First-principles data

formula; symmetry; theory; net magnetization [Bohr magnetons per atom]
S₃SeSnV; Pm, #6; HSE06+D3(BJ); 0.2